DFT results

Task: estimate the HSE06@PBE result for Al2AsSb (C222).
Answer: calculated smallest direct gap 1.718 eV

When TiO2 (anatase, I41/amd) is measured, the smallest direct gap is 3.5 eV.
Task: estimate the LDA+SOC result for fluorite titanium dioxide (No. 225).
Answer: calculated smallest direct gap 1.775 eV

As measured, BiOBr (P4/nmm) has a smallest direct gap of 3.0 eV (293 K, optical absorption).
Task: estimate the GW (G₀W₀@LDA) result for tetragonal bismuth oxide bromide (No. 129).
Answer: calculated smallest direct gap 3.643 eV

Q: What does PBE give for Al2Ga2InAs5 (No. 119) ((001) plane strained biaxially by +3%)?
A: The calculated smallest direct gap is 0.368 eV.